Relaxed structures from a DFT study of a vacancy of Zn in ZnSe (F-43m)

They can include metastable forms and reference structures, such as a clean host or a free molecule. Learned potentials proposed many of the starting structures, and made any amorphous part.

A periodic cell (Se108Zn107, charge -1, net moment 1 μB), relaxed in HSE06:
215
Lattice="0 16.9995 0 -16.9995 0 0 0 0 16.9995" pbc="T T T"
Zn -11.347 0 -0.001
Zn -5.636 0.003 0.003
Zn -0.001 5.653 -0.001
Zn -8.5 8.5 0
Zn -2.828 8.505 0
Zn -16.997 11.364 0.003
Zn -5.648 11.352 0.007
Zn -8.495 14.172 0
Zn -2.743 14.257 0.081
Se -1.29 15.71 1.339
Se -15.56 1.44 1.435
Se -9.915 1.412 1.413
Se -4.23 1.417 1.417
Se -12.771 4.229 1.404
Se -7.082 4.247 1.418
Se -1.444 4.251 1.398
Se -15.588 7.085 1.413
Se -9.924 7.076 1.413
Se -4.253 7.088 1.415
Se -12.753 9.918 1.418
Se -7.079 9.92 1.412
Se -1.416 9.923 1.415
Se -9.912 12.746 1.415
Se -15.583 12.77 1.417
Se -4.23 12.77 1.41
Se -12.749 15.556 1.398
Se -7.077 15.584 1.415
Zn -11.342 2.82 2.82
Zn -5.649 2.816 2.817
Zn -0.074 2.817 2.815
Zn -14.18 5.658 2.82
Zn -8.503 5.659 2.828
Zn -2.837 5.663 2.826
Zn -11.341 8.497 2.828
Zn -5.669 8.501 2.832
Zn -0.005 8.506 2.829
Zn -8.499 11.331 2.832
Zn -2.837 11.345 2.832
Zn -14.184 11.351 2.817
Zn -11.337 14.162 2.826
Zn -5.655 14.163 2.832
Zn -0.089 14.211 2.763
Zn -14.183 16.926 2.815
Zn -2.788 16.91 2.763
Zn -8.493 16.995 2.829
Se -12.776 1.402 4.223
Se -7.082 1.417 4.247
Se -1.444 1.397 4.247
Se -15.598 4.224 4.223
Se -9.928 4.241 4.242
Se -4.253 4.249 4.25
Se -12.759 7.072 4.242
Se -7.089 7.08 4.248
Se -1.42 7.083 4.247
Se -15.583 9.918 4.247
Se -9.92 9.911 4.248
Se -12.75 12.746 4.25
Se -1.416 12.748 4.25
Se -15.603 15.556 4.247
Se -9.917 15.58 4.247
Se -4.252 15.584 4.25
Se -4.252 9.916 4.25
Se -7.084 12.748 4.25
Zn -0.001 -0.001 5.651
Zn -14.181 2.818 5.657
Zn -8.502 2.827 5.659
Zn -2.836 2.824 5.661
Zn -11.339 5.66 5.661
Zn -5.667 5.663 5.664
Zn -0.01 5.655 5.655
Zn -14.173 8.498 5.659
Zn -8.502 8.498 5.665
Zn -2.834 8.502 5.667
Zn -11.337 11.332 5.664
Zn -5.665 11.335 5.669
Zn -0.004 11.338 5.66
Zn -14.176 14.164 5.661
Zn -8.498 14.166 5.667
Zn -2.835 14.165 5.656
Zn -11.345 16.99 5.655
Zn -5.661 16.996 5.66
Se -15.588 1.412 7.084
Se -9.926 1.412 7.074
Se -4.253 1.414 7.087
Se -12.759 4.24 7.071
Se -7.089 4.247 7.08
Se -1.42 4.246 7.082
Se -15.587 7.074 7.074
Se -9.922 7.078 7.079
Se -4.252 7.083 7.084
Se -12.753 9.911 7.08
Se -7.085 9.915 7.084
Se -1.417 9.918 7.086
Se -15.585 12.747 7.087
Se -9.917 12.748 7.084
Se -4.249 12.75 7.088
Se -12.754 15.58 7.082
Se -7.082 15.583 7.086
Se -1.418 15.582 7.081
Zn -8.5 -0.001 8.5
Zn -2.828 -0.001 8.504
Zn -11.342 2.827 8.497
Zn -5.668 2.831 8.501
Zn -0.005 2.828 8.506
Zn -14.173 5.658 8.497
Zn -8.502 5.664 8.498
Zn -2.833 5.665 8.502
Zn -11.336 8.498 8.498
Zn -5.665 8.502 8.503
Zn -0.002 8.5 8.5
Zn -14.169 11.332 8.501
Zn -8.498 11.335 8.503
Zn -2.828 11.341 8.508
Zn -11.335 14.167 8.502
Zn -5.659 14.172 8.508
Zn -0.001 14.172 8.504
Zn -14.172 16.995 8.506
Se -12.753 1.417 9.918
Se -7.079 1.412 9.921
Se -1.416 1.415 9.924
Se -15.583 4.246 9.918
Se -9.92 4.247 9.911
Se -4.251 4.249 9.917
Se -12.753 7.079 9.911
Se -7.085 7.083 9.915
Se -1.417 7.085 9.918
Se -15.588 9.921 9.921
Se -9.917 9.915 9.915
Se -4.249 9.92 9.92
Se -12.751 12.748 9.917
Se -7.08 12.751 9.92
Se -1.416 12.759 9.928
Se -15.585 15.584 9.924
Se -9.915 15.583 9.918
Se -4.241 15.584 9.928
Zn -8.499 2.831 11.332
Zn -2.836 2.83 11.346
Zn -11.337 5.663 11.332
Zn -5.664 5.667 11.335
Zn -0.003 5.66 11.339
Zn -14.169 8.501 11.332
Zn -8.498 8.502 11.336
Zn -2.828 8.507 11.341
Zn -11.332 11.335 11.335
Zn -5.656 11.344 11.344
Zn -14.169 14.164 11.346
Zn -8.492 14.172 11.341
Zn -11.34 16.997 11.339
Zn -16.996 0.004 11.366
Zn -5.646 0.007 11.354
Zn -14.183 2.817 11.352
Zn -16.993 11.354 11.354
Zn -2.809 14.191 11.369
Se -9.913 1.415 12.747
Se -12.75 4.25 12.746
Se -7.084 4.249 12.747
Se -1.416 4.25 12.749
Se -15.585 7.087 12.747
Se -9.917 7.083 12.747
Se -4.25 7.088 12.75
Se -12.75 9.916 12.747
Se -9.912 12.75 12.75
Se -12.75 15.584 12.749
Se -15.582 1.418 12.771
Se -4.226 1.409 12.775
Se -7.08 9.92 12.751
Se -1.416 9.927 12.758
Se -15.591 12.774 12.775
Se -4.241 12.759 12.759
Se -7.073 15.584 12.758
Se -1.403 15.597 12.787
Zn -8.496 -0.001 14.172
Zn -11.337 2.826 14.164
Zn -5.656 2.831 14.164
Zn -0.083 2.769 14.212
Zn -14.174 5.662 14.164
Zn -8.498 5.666 14.166
Zn -2.835 5.657 14.165
Zn -11.334 8.502 14.166
Zn -5.659 8.507 14.172
Zn -0.001 8.504 14.172
Zn -14.169 11.344 14.164
Zn -8.493 11.341 14.172
Zn -2.809 11.366 14.191
Zn -11.343 14.165 14.165
Zn -5.634 14.191 14.191
Zn -14.231 16.917 14.212
Zn -2.74 0.074 14.264
Zn -16.926 14.26 14.264
Se -12.749 1.4 15.558
Se -7.077 1.415 15.584
Se -9.917 4.247 15.58
Se -15.6 4.251 15.558
Se -4.252 4.251 15.583
Se -12.753 7.083 15.58
Se -7.082 7.085 15.582
Se -1.418 7.081 15.582
Se -15.585 9.923 15.584
Se -9.914 9.918 15.582
Se -4.242 9.927 15.583
Se -12.749 12.747 15.583
Se -7.073 12.758 15.583
Se -1.405 12.785 15.597
Se -9.919 15.582 15.582
Se -4.215 15.595 15.597
Se -1.29 1.349 15.712
Se -15.651 15.71 15.712
Zn -14.178 2.822 16.933
Zn -2.792 2.769 16.916
Zn -14.231 14.208 16.916
Zn -8.494 2.829 16.995
Zn -11.342 5.658 16.991
Zn -5.663 5.661 16.997
Zn -14.171 8.506 16.995
Zn -11.339 11.337 16.997

A periodic cell (Se108Zn107), relaxed in HSE06:
215
Lattice="0 16.9995 0 -16.9995 0 0 0 0 16.9995" pbc="T T T"
Zn -11.234 0 0
Zn -5.66 0 0
Zn -11.361 5.634 -0.001
Zn -14.155 8.5 0
Zn -8.529 8.5 0
Zn -2.805 8.5 0
Zn -5.665 11.327 0.007
Zn -16.951 11.35 0.022
Zn -11.361 11.366 0.001
Zn -8.47 14.153 0.003
Zn -14.117 14.295 0.1
Zn -2.83 14.264 0.105
Se -15.49 0.85 0.85
Se -1.347 15.667 1.332
Se -9.869 1.434 1.433
Se -4.254 1.416 1.416
Se -12.8 4.181 1.387
Se -7.07 4.264 1.424
Se -1.456 4.255 1.351
Se -15.585 7.089 1.411
Se -9.942 7.067 1.412
Se -4.246 7.095 1.408
Se -12.756 9.927 1.417
Se -7.082 9.894 1.412
Se -1.404 9.933 1.415
Se -9.875 12.714 1.412
Se -4.259 12.742 1.42
Se -15.574 12.805 1.421
Se -7.074 15.576 1.423
Se -12.543 15.535 1.464
Zn -14.117 16.899 2.704
Zn -2.83 16.895 2.736
Zn -11.339 2.821 2.821
Zn -5.655 2.827 2.827
Zn -14.162 5.661 2.786
Zn -8.508 5.664 2.829
Zn -2.846 5.679 2.815
Zn -11.341 8.498 2.829
Zn -5.665 8.493 2.838
Zn 0 8.511 2.833
Zn -8.48 11.301 2.843
Zn -2.838 11.342 2.838
Zn -14.175 11.362 2.819
Zn -5.666 14.152 2.847
Zn -0.111 14.22 2.78
Zn -8.47 16.996 2.846
Zn -11.223 14.097 2.903
Zn -0.339 3.086 3.086
Se -12.8 1.388 4.18
Se -15.573 4.232 4.232
Se -9.93 4.242 4.241
Se -4.235 4.248 4.248
Se -12.763 7.066 4.235
Se -7.086 7.076 4.249
Se -1.41 7.077 4.242
Se -15.577 9.926 4.243
Se -15.574 15.578 4.194
Se -7.07 1.425 4.263
Se -1.456 1.351 4.255
Se -9.921 9.903 4.254
Se -4.247 9.909 4.252
Se -12.738 12.739 4.26
Se -7.086 12.736 4.264
Se -1.417 12.744 4.255
Se -9.875 15.587 4.285
Se -4.259 15.579 4.257
Zn -11.361 -0.001 5.634
Zn -14.176 14.18 5.637
Zn -16.951 16.978 5.649
Zn -14.162 2.786 5.661
Zn -8.508 2.83 5.664
Zn -2.847 2.815 5.68
Zn -16.995 5.675 5.675
Zn -11.339 5.66 5.66
Zn -5.662 5.662 5.662
Zn -14.167 8.501 5.653
Zn -8.5 8.492 5.669
Zn -2.829 8.497 5.666
Zn -11.332 11.322 5.678
Zn -5.66 11.326 5.673
Zn 0 11.337 5.662
Zn -8.48 14.157 5.698
Zn -2.838 14.161 5.658
Zn -5.665 16.992 5.672
Se -15.585 1.411 7.088
Se -9.943 1.413 7.066
Se -4.246 1.408 7.096
Se -12.763 4.236 7.066
Se -7.086 4.25 7.075
Se -1.41 4.243 7.076
Se -15.576 7.082 7.082
Se -9.927 7.079 7.079
Se -4.247 7.081 7.081
Se -12.757 9.912 7.087
Se -7.086 9.912 7.087
Se -1.411 9.916 7.083
Se -9.921 12.745 7.096
Se -4.247 12.748 7.09
Se -15.577 12.757 7.074
Se -12.756 15.582 7.072
Se -7.082 15.587 7.105
Se -1.404 15.584 7.066
Zn -14.155 0 8.499
Zn -8.529 0 8.499
Zn -2.805 0 8.5
Zn -11.342 2.829 8.498
Zn -5.666 2.838 8.493
Zn 0 2.833 8.511
Zn -14.167 5.653 8.501
Zn -8.5 5.669 8.492
Zn -2.829 5.667 8.496
Zn -11.336 8.5 8.5
Zn -5.663 8.5 8.499
Zn -0.001 8.5 8.499
Zn -14.167 11.346 8.498
Zn -8.5 11.33 8.507
Zn -2.829 11.333 8.502
Zn -11.341 14.17 8.501
Zn -5.665 14.162 8.506
Zn 0 14.166 8.488
Se -12.756 1.418 9.927
Se -7.083 1.413 9.893
Se -1.404 1.416 9.933
Se -15.577 4.243 9.925
Se -9.922 4.255 9.903
Se -4.248 4.252 9.908
Se -12.758 7.088 9.912
Se -7.086 7.088 9.912
Se -1.412 7.084 9.915
Se -15.576 9.918 9.917
Se -9.927 9.921 9.92
Se -4.247 9.919 9.918
Se -12.763 12.764 9.933
Se -7.086 12.75 9.923
Se -1.41 12.757 9.922
Se -15.585 15.589 9.91
Se -9.942 15.587 9.933
Se -4.246 15.592 9.904
Zn -5.666 0.007 11.326
Zn -8.481 2.843 11.301
Zn -2.838 2.838 11.341
Zn -11.332 5.678 11.322
Zn -5.66 5.674 11.326
Zn 0 5.663 11.337
Zn -14.167 8.498 11.346
Zn -8.5 8.507 11.33
Zn -2.829 8.503 11.333
Zn -16.995 11.324 11.324
Zn -11.339 11.34 11.34
Zn -5.662 11.337 11.337
Zn -14.162 14.213 11.338
Zn -8.508 14.17 11.335
Zn -2.846 14.184 11.32
Zn -16.951 0.022 11.35
Zn -11.361 0.001 11.365
Zn -14.176 2.819 11.362
Se -9.875 1.413 12.714
Se -4.26 1.421 12.74
Se -12.738 4.261 12.739
Se -7.087 4.264 12.735
Se -1.418 4.256 12.743
Se -9.922 7.097 12.744
Se -4.248 7.091 12.747
Se -7.086 9.924 12.749
Se -7.07 15.575 12.736
Se -1.456 15.648 12.744
Se -15.575 1.421 12.806
Se -15.577 7.074 12.756
Se -12.763 9.934 12.764
Se -1.41 9.923 12.757
Se -15.573 12.768 12.767
Se -9.93 12.758 12.757
Se -4.235 12.751 12.751
Se -12.8 15.612 12.819
Zn -0.34 13.913 13.913
Zn -11.223 2.903 14.096
Zn -8.471 0.003 14.153
Zn -5.666 2.848 14.151
Zn -0.112 2.781 14.219
Zn -14.176 5.637 14.18
Zn -8.481 5.698 14.156
Zn -2.838 5.658 14.161
Zn -11.342 8.501 14.17
Zn -5.666 8.506 14.161
Zn 0 8.488 14.166
Zn -14.162 11.338 14.213
Zn -8.508 11.335 14.17
Zn -2.847 11.32 14.184
Zn -11.339 14.178 14.178
Zn -5.655 14.172 14.172
Zn -14.117 0.1 14.295
Zn -2.832 0.105 14.262
Se -12.544 1.464 15.535
Se -7.074 1.424 15.575
Se -15.575 4.194 15.578
Se -9.875 4.286 15.586
Se -4.26 4.259 15.578
Se -12.756 7.073 15.582
Se -7.083 7.106 15.586
Se -1.404 7.066 15.584
Se -15.585 9.911 15.588
Se -9.943 9.934 15.587
Se -4.246 9.904 15.592
Se -7.07 12.736 15.575
Se -1.457 12.744 15.648
Se -12.8 12.819 15.612
Se -9.869 15.566 15.565
Se -4.254 15.583 15.583
Se -1.349 1.334 15.665
Se -15.49 16.15 16.15
Zn -14.117 2.704 16.9
Zn -2.832 2.737 16.894
Zn -8.471 2.846 16.996
Zn -16.951 5.649 16.978
Zn -5.666 5.673 16.992

A periodic cell (Se108Zn107, charge +1, net moment 1 μB), relaxed in HSE06:
215
Lattice="0 16.9995 0 -16.9995 0 0 0 0 16.9995" pbc="T T T"
Zn -14.271 2.833 -0.001
Zn -2.81 2.833 -0.002
Zn -8.548 8.502 0.019
Zn -14.135 14.2 -0.001
Zn -11.416 5.54 0.087
Se -9.983 2.009 0.871
Se -15.627 1.396 1.433
Se -4.211 1.389 1.404
Se -1.414 4.255 1.421
Se -9.954 7.045 1.399
Se -15.624 7.121 1.411
Se -4.244 7.082 1.416
Se -12.748 9.911 1.412
Se -7.097 9.904 1.411
Se -1.421 9.934 1.41
Se -9.914 12.744 1.411
Se -4.251 12.734 1.405
Se -15.555 12.765 1.409
Se -7.037 15.572 1.351
Se -1.419 15.56 1.42
Se -12.695 15.655 1.391
Se -12.964 4.298 1.466
Se -7.003 4.288 1.454
Zn -11.413 2.919 2.704
Zn -14.166 0.004 2.824
Zn -5.603 2.799 2.798
Zn -0.02 2.831 2.849
Zn -8.542 5.659 2.825
Zn -2.819 5.672 2.838
Zn -11.346 8.489 2.828
Zn -5.67 8.499 2.825
Zn -0.021 8.531 2.84
Zn -14.163 11.335 2.831
Zn -8.502 11.326 2.834
Zn -2.835 11.335 2.836
Zn -5.647 14.144 2.818
Zn -16.987 14.158 2.832
Zn -11.342 14.165 2.788
Zn -2.818 16.978 2.842
Zn -14.284 5.74 2.906
Zn -8.167 16.712 3.09
Se -12.707 1.438 4.185
Se -9.954 4.232 4.211
Se -4.246 4.249 4.246
Se -7.085 7.061 4.227
Se -9.921 9.907 4.24
Se -4.259 9.913 4.245
Se -12.738 12.762 4.237
Se -7.089 12.754 4.241
Se -1.416 12.751 4.248
Se -15.57 15.584 4.245
Se -9.933 15.589 4.24
Se -4.261 15.578 4.249
Se -1.422 1.405 4.264
Se -7.061 1.458 4.264
Se -15.624 4.245 4.287
Se -12.766 7.095 4.262
Se -1.419 7.092 4.258
Se -15.582 9.927 4.253
Zn -14.143 2.831 5.638
Zn -11.341 0.041 5.666
Zn -2.828 2.825 5.675
Zn -8.548 2.853 5.668
Zn -11.345 5.661 5.654
Zn -5.67 5.658 5.664
Zn -0.02 5.674 5.696
Zn -14.173 8.514 5.681
Zn -8.51 8.491 5.657
Zn -2.841 8.504 5.671
Zn -11.334 11.332 5.658
Zn -5.672 11.333 5.664
Zn -0.001 11.339 5.67
Zn -8.505 14.149 5.68
Zn -14.159 14.169 5.664
Zn -2.834 14.163 5.667
Zn -16.986 16.995 5.672
Zn -5.645 16.996 5.692
Se -15.556 1.417 7.071
Se -9.915 1.418 7.09
Se -4.254 1.421 7.094
Se -12.748 4.246 7.077
Se -7.097 4.245 7.07
Se -1.422 4.244 7.099
Se -15.582 7.087 7.093
Se -9.921 7.074 7.072
Se -4.259 7.078 7.078
Se -12.743 9.921 7.087
Se -7.09 9.907 7.073
Se -1.418 9.917 7.083
Se -9.923 12.748 7.086
Se -4.256 12.746 7.079
Se -15.574 12.752 7.08
Se -12.735 15.595 7.071
Se -7.091 15.584 7.08
Se -1.414 15.579 7.078
Zn -14.154 0.002 8.504
Zn -16.972 2.83 8.499
Zn -11.345 2.832 8.502
Zn -5.69 2.827 8.503
Zn -14.163 5.664 8.501
Zn -8.502 5.668 8.492
Zn -2.835 5.669 8.501
Zn -11.334 8.491 8.498
Zn -5.672 8.497 8.499
Zn -0.001 8.504 8.505
Zn -14.163 11.336 8.502
Zn -8.498 11.333 8.5
Zn -2.836 11.332 8.498
Zn -16.997 14.162 8.496
Zn -11.33 14.18 8.507
Zn -5.67 14.161 8.499
Zn -8.499 16.996 8.513
Zn -2.831 16.99 8.497
Se -12.737 1.416 9.933
Se -7.094 1.416 9.932
Se -1.415 1.418 9.895
Se -15.556 4.243 9.93
Se -9.914 4.245 9.91
Se -4.251 4.239 9.9
Se -12.738 7.071 9.928
Se -7.089 7.075 9.92
Se -1.417 7.082 9.916
Se -15.574 9.914 9.918
Se -9.923 9.918 9.915
Se -4.256 9.913 9.912
Se -12.74 12.748 9.915
Se -1.415 12.745 9.911
Se -7.091 12.755 9.921
Se -15.575 15.578 9.906
Se -9.918 15.594 9.932
Se -4.255 15.58 9.911
Zn -8.543 2.814 11.341
Zn -2.83 2.827 11.321
Zn -11.342 5.622 11.331
Zn -16.988 5.666 11.325
Zn -5.647 5.652 11.31
Zn -14.159 8.498 11.336
Zn -8.504 8.512 11.317
Zn -2.834 8.5 11.329
Zn -16.997 11.329 11.329
Zn -11.33 11.34 11.346
Zn -5.67 11.332 11.328
Zn -14.163 14.159 11.326
Zn -2.837 14.159 11.325
Zn -5.664 16.992 11.34
Zn -0.012 16.99 11.305
Zn -11.317 0.017 11.369
Zn -14.135 2.833 11.365
Zn -8.496 14.185 11.351
Se -15.613 1.42 12.719
Se -4.236 1.409 12.739
Se -7.036 4.185 12.737
Se -1.42 4.255 12.726
Se -4.261 7.083 12.744
Se -1.414 9.912 12.745
Se -15.575 12.74 12.744
Se -4.255 12.745 12.745
Se -12.752 15.579 12.745
Se -1.409 15.568 12.734
Se -9.915 1.429 12.815
Se -12.696 4.226 12.82
Se -15.571 7.079 12.75
Se -9.932 7.072 12.757
Se -12.735 9.904 12.761
Se -7.091 9.913 12.751
Se -9.918 12.766 12.76
Se -7.086 15.607 12.773
Zn -8.168 5.921 13.882
Zn -0.022 2.83 14.149
Zn -2.818 5.676 14.145
Zn -14.258 16.94 14.106
Zn -2.826 16.982 14.148
Zn -5.654 2.737 14.238
Zn -14.167 5.658 14.17
Zn -16.987 8.506 14.162
Zn -11.341 8.499 14.207
Zn -5.645 8.525 14.163
Zn -14.154 11.337 14.168
Zn -8.499 11.346 14.162
Zn -2.831 11.331 14.156
Zn -0.012 14.138 14.156
Zn -11.318 14.202 14.183
Zn -5.664 14.174 14.158
Zn -8.407 0.085 14.251
Zn -11.372 2.752 14.295
Se -12.928 1.384 15.549
Se -1.418 1.406 15.571
Se -4.212 4.239 15.556
Se -15.628 4.267 15.562
Se -12.708 7.02 15.603
Se -7.06 7.098 15.624
Se -1.422 7.099 15.571
Se -15.556 9.905 15.583
Se -9.915 9.924 15.584
Se -4.254 9.929 15.586
Se -1.415 12.729 15.582
Se -12.737 12.766 15.581
Se -7.094 12.766 15.581
Se -15.613 15.553 15.585
Se -9.915 15.65 15.594
Se -4.236 15.572 15.574
Se -7.115 1.541 15.706
Se -9.988 3.711 16.171
Zn -11.37 0.132 16.918
Zn -5.655 0.072 16.901
Zn -5.602 5.633 16.969
Zn -0.02 5.683 16.997
Zn -14.144 8.473 16.997
Zn -2.828 8.511 16.991
Zn -16.971 11.334 16.996
Zn -11.345 11.336 16.997
Zn -5.69 11.336 16.993
Zn -8.543 14.174 16.979
Zn -2.83 14.155 16.992
Zn -0.022 16.982 16.995

A periodic cell (Se108Zn107), relaxed in HSE06:
215
Lattice="0 16.9995 0 -16.9995 0 0 0 0 16.9995" pbc="T T T"
Zn -14.264 2.835 0.001
Zn -2.837 2.835 0.001
Zn -0.027 5.682 0.005
Zn -14.136 8.47 0.003
Zn -8.546 8.485 0.023
Zn -2.832 8.508 0.009
Zn -16.968 11.335 0.002
Zn -11.342 11.335 0.001
Zn -5.693 11.335 0.001
Zn -14.135 14.201 0
Zn -0.027 16.988 -0.002
Zn -11.383 5.541 0.101
Zn -5.666 5.571 0.105
Se -10.002 1.991 0.846
Se -7.149 4.17 1.336
Se -15.628 1.401 1.435
Se -4.243 1.419 1.417
Se -1.423 4.259 1.425
Se -9.923 7.03 1.422
Se -15.621 7.121 1.414
Se -4.238 7.093 1.422
Se -12.741 9.908 1.419
Se -7.093 9.901 1.417
Se -1.414 9.941 1.414
Se -9.911 12.746 1.412
Se -4.251 12.739 1.409
Se -15.554 12.769 1.414
Se -7.041 15.58 1.353
Se -1.427 15.571 1.426
Se -12.695 15.655 1.388
Se -12.953 4.299 1.466
Zn -11.378 2.933 2.703
Zn -5.667 2.939 2.737
Zn -14.157 0.014 2.822
Zn -2.843 0.008 2.829
Zn -0.027 2.838 2.848
Zn -8.388 5.616 2.782
Zn -2.832 5.683 2.849
Zn -11.321 8.473 2.821
Zn -5.66 8.493 2.84
Zn -0.017 8.533 2.845
Zn -14.156 11.337 2.831
Zn -8.497 11.323 2.835
Zn -2.831 11.341 2.839
Zn -16.988 14.171 2.831
Zn -11.335 14.174 2.788
Zn -5.651 14.155 2.817
Zn -14.273 5.738 2.904
Zn -8.154 16.742 3.094
Se -12.696 1.448 4.181
Se -9.922 4.256 4.195
Se -9.919 9.909 4.245
Se -12.733 12.769 4.237
Se -7.086 12.758 4.244
Se -15.566 15.593 4.243
Se -9.924 15.6 4.236
Se -4.262 15.587 4.249
Se -1.427 1.411 4.265
Se -7.041 1.484 4.256
Se -15.621 4.248 4.287
Se -4.238 4.256 4.259
Se -12.758 7.096 4.262
Se -7.079 7.091 4.257
Se -1.411 7.1 4.266
Se -15.575 9.932 4.256
Se -4.249 9.926 4.254
Se -1.411 12.759 4.251
Zn -14.135 2.837 5.635
Zn -11.321 5.654 5.639
Zn -16.988 0.006 5.665
Zn -11.335 0.049 5.663
Zn -5.65 0.02 5.681
Zn -2.832 2.843 5.674
Zn -8.546 2.857 5.651
Zn -5.66 5.674 5.66
Zn -0.017 5.678 5.699
Zn -14.165 8.513 5.679
Zn -8.497 8.498 5.664
Zn -2.837 8.509 5.675
Zn -16.997 11.342 5.671
Zn -11.33 11.334 5.655
Zn -5.668 11.338 5.668
Zn -14.158 14.175 5.661
Zn -8.501 14.157 5.679
Zn -2.835 14.173 5.663
Se -15.554 1.423 7.067
Se -9.911 1.424 7.09
Se -4.25 1.428 7.097
Se -1.414 4.248 7.107
Se -12.74 4.253 7.074
Se -7.093 4.251 7.067
Se -15.575 7.09 7.098
Se -9.919 7.078 7.075
Se -4.249 7.088 7.092
Se -12.739 9.923 7.089
Se -7.085 9.919 7.085
Se -1.411 9.923 7.089
Se -15.57 12.756 7.08
Se -9.921 12.752 7.084
Se -4.25 12.754 7.082
Se -12.733 15.599 7.067
Se -7.086 15.592 7.078
Se -1.411 15.585 7.077
Zn -14.156 0.005 8.499
Zn -8.497 0.001 8.513
Zn -16.968 2.835 8.501
Zn -11.342 2.835 8.501
Zn -5.693 2.835 8.501
Zn -14.155 5.665 8.502
Zn -8.497 5.669 8.49
Zn -2.831 5.673 8.507
Zn -16.997 8.504 8.509
Zn -11.33 8.489 8.5
Zn -5.668 8.502 8.504
Zn -14.161 11.335 8.501
Zn -8.496 11.334 8.502
Zn -2.834 11.335 8.501
Zn -16.997 14.165 8.494
Zn -11.33 14.181 8.503
Zn -5.668 14.168 8.498
Zn -2.832 16.997 8.495
Se -12.741 1.418 9.928
Se -7.093 1.42 9.935
Se -1.414 1.423 9.895
Se -15.554 4.248 9.934
Se -9.911 4.246 9.912
Se -4.251 4.243 9.905
Se -12.733 7.071 9.935
Se -7.087 7.078 9.924
Se -1.411 7.085 9.925
Se -15.57 9.915 9.922
Se -9.92 9.917 9.919
Se -4.25 9.916 9.92
Se -12.739 12.747 9.913
Se -1.411 12.748 9.914
Se -7.085 12.751 9.917
Se -15.575 15.58 9.904
Se -9.919 15.592 9.927
Se -4.249 15.583 9.91
Zn -2.832 2.828 11.328
Zn -11.335 5.622 11.339
Zn -16.989 5.665 11.337
Zn -5.651 5.65 11.321
Zn -14.158 8.495 11.341
Zn -8.501 8.51 11.326
Zn -2.835 8.497 11.339
Zn -16.997 11.328 11.332
Zn -11.33 11.336 11.347
Zn -5.668 11.332 11.335
Zn -14.165 14.157 11.323
Zn -8.497 14.172 11.338
Zn -2.837 14.161 11.327
Zn -5.66 16.996 11.342
Zn -0.017 16.992 11.303
Zn -11.321 0.016 11.363
Zn -14.136 2.833 11.366
Zn -8.546 2.813 11.351
Se -15.621 1.422 12.715
Se -4.237 1.414 12.742
Se -7.041 4.186 12.745
Se -1.427 4.26 12.737
Se -15.575 12.739 12.746
Se -4.25 12.744 12.749
Se -12.758 15.574 12.74
Se -7.079 15.579 12.745
Se -1.411 15.571 12.737
Se -9.923 1.414 12.806
Se -12.698 4.223 12.819
Se -15.567 7.078 12.759
Se -9.924 7.068 12.768
Se -4.262 7.083 12.753
Se -12.733 9.901 12.765
Se -7.087 9.912 12.759
Se -1.411 9.911 12.751
Se -9.919 12.761 12.758
Zn -8.157 5.922 13.914
Zn -14.273 16.932 14.098
Zn -8.387 0.055 14.22
Zn -0.027 2.832 14.155
Zn -14.158 5.656 14.179
Zn -2.843 5.662 14.174
Zn -16.989 8.499 14.171
Zn -11.334 8.497 14.214
Zn -5.651 8.515 14.186
Zn -14.155 11.334 14.171
Zn -8.497 11.346 14.167
Zn -2.831 11.329 14.163
Zn -0.017 14.137 14.158
Zn -11.321 14.197 14.182
Zn -5.66 14.176 14.162
Zn -2.832 16.987 14.153
Zn -11.383 2.736 14.295
Zn -5.666 2.729 14.264
Se -12.953 1.371 15.537
Se -1.423 1.412 15.577
Se -15.628 4.269 15.567
Se -4.244 4.251 15.585
Se -12.698 7.017 15.613
Se -7.041 7.091 15.649
Se -1.427 7.099 15.576
Se -15.554 9.902 15.588
Se -9.911 9.924 15.59
Se -4.25 9.931 15.593
Se -1.414 12.729 15.588
Se -12.741 12.763 15.583
Se -7.093 12.769 15.585
Se -15.621 15.55 15.588
Se -9.922 15.641 15.58
Se -4.238 15.576 15.58
Se -7.149 1.501 15.666
Se -10.012 3.689 16.147
Zn -11.378 0.134 16.902
Zn -5.666 0.099 16.895
Zn -8.546 14.185 16.979
Zn -2.832 14.162 16.994
